formula, space group, system, functional, remark, result
Ti7Nb3Ga3Sb3, P-62m, "neutral Ga-on-Sb antisite, 32-atom cell", DFT-PBEsol, -, density of states within about 0.4 eV of the Fermi level 0.861 states/eV per atom
hexagonal Rh6YSi4, P-6m2, "V_Si× (9-fold site), 33-atom simulation cell", HISS, -, density of states within about 0.4 eV of the Fermi level 0.292 states/eV per atom
tetragonal RhPdBaGe2, I-4m2, "V_Rh×, 25-atom simulation cell", vdW-DF2, -, density of states within about 0.4 eV of the Fermi level 0.524 states/eV per atom
rhombohedral CuCo4Ti3, R-3m, "Fe_Co (next to 6 Co, 3 Cu and 5 Ti), 1 out of 16", DFT-r2SCAN, -, density of states within about 0.4 eV of the Fermi level 0.676 states/eV per atom
rhombohedral Al3FeZr2, R-3m, -, DFT-HSE06, -, density of states within about 0.4 eV of the Fermi level 0.570 states/eV per atom; spin polarisation near the Fermi level 8.62 %; largest spin moment on one atom 3.073 μB
tetragonal Cu2SrSi2, I4/mmm, "Pt_Cu, 1 out of 10", DFT (LDA), -, density of states within about 0.4 eV of the Fermi level 0.359 states/eV per atom
CaSc2Pt3, P4/mmm, "Ni substituting for Pt (14-fold site), 1 in 12", DFT (LDA), -, density of states within about 0.4 eV of the Fermi level 0.524 states/eV per atom
orthorhombic Mo2WTa2, Fmm2, "V_Ta× (next to 4 Mo and 4 Ta), 35-atom simulation cell", DFT-r2SCAN, -, density of states within about 0.4 eV of the Fermi level 0.647 states/eV per atom
tetragonal GaIr2Ti, I4/mmm, -, WC, -, density of states within about 0.4 eV of the Fermi level 0.280 states/eV per atom
monoclinic Rh2AuIr13, C2, far configuration, DFT-PBEsol, -, density of states within about 0.4 eV of the Fermi level 0.981 states/eV per atom
orthorhombic PdTi2, Fmmm, -, DFT-PBEsol, -, density of states within about 0.4 eV of the Fermi level 0.763 states/eV per atom
4Hb-TaSe2, -, -, DFT (LDA), -, density of states within about 0.4 eV of the Fermi level 0.522 states/eV per atom
rhombohedral ZrHf4C4N, R3m, "N_i×, 40-atom simulation cell", r2SCAN+SOC, -, density of states within about 0.4 eV of the Fermi level 0.136 states/eV per atom
orthorhombic Bi3Pd4In, Imm2, -, r2SCAN+SOC, -, density of states within about 0.4 eV of the Fermi level 0.488 states/eV per atom
hexagonal ordered Ba0.5Sr0.5Au2, P6/mmm, -, WC, -, density of states within about 0.4 eV of the Fermi level 0.346 states/eV per atom
tetragonal Zn2RuY, I4/mmm, "Hg_Zn, 1 out of 16", OFR2, -, density of states within about 0.4 eV of the Fermi level 0.381 states/eV per atom
monoclinic Y4GeBi2Te, P2/m, "V_Bi× (site 1 of 2), 32-atom simulation cell", optPBE-vdW, -, density of states within about 0.4 eV of the Fermi level 0.297 states/eV per atom
orthorhombic Ni5Co3, Cmmm, "Fe_Ni (site 3 of 3), 1 out of 20", DFT-r2SCAN, -, density of states within about 0.4 eV of the Fermi level 0.916 states/eV per atom; spin polarisation near the Fermi level -70.41 %; net spin moment of the cell 39.1 μB; largest spin moment on one atom 3.015 μB
tetragonal NpAsSe, P4/nmm, "V_As×, 24-atom simulation cell", DFT-r2SCAN, -, density of states within about 0.4 eV of the Fermi level 0.641 states/eV per atom; spin polarisation near the Fermi level 82.59 %; largest spin moment on one atom 3.759 μB
tetragonal Cu3Ni, P4/mmm, "V_Ni×, 32-atom simulation cell", DFT-r2SCAN, "doubtful: the cells may be in different spin or electronic states, so their differences needn't come from the stated change", density of states within about 0.4 eV of the Fermi level 0.591 states/eV per atom
orthorhombic Ga6Ti5Hf, Immm, "V_Ti× (site 1 of 3), 36-atom simulation cell", DFT-PBEsol, -, density of states within about 0.4 eV of the Fermi level 0.743 states/eV per atom
SnGe9, I-4m2, -, DFT-PBEsol, -, density of states within about 0.4 eV of the Fermi level 0.059 states/eV per atom
Y2MgZn23, Cm, -, DFT-HSE06, -, density of states within about 0.4 eV of the Fermi level 0.187 states/eV per atom
tetragonal Au2Mg2Ba, I4/mmm, "Ni_Au, 1 out of 10", OFR2, -, density of states within about 0.4 eV of the Fermi level 0.521 states/eV per atom